{"compound": "LiAuS", "space_group": "Fddd, No. 70", "system": "S_Au[0], 24-atom supercell, elemental reference states", "method": "PET-OMat-S (machine-learned potential)", "formation energy [eV]": 1.23}